DFT results

When W2SeTe3 in C2/m is calculated with rev-vdW-DF2, the formation energy per atom is -0.16 eV atom⁻¹.

When LaYSc₂O₆ (010) in Cm (5.1 Å film) is calculated with MACE-MPA-0 (machine-learned potential), the surface energy per unit area is 1.19 J m⁻².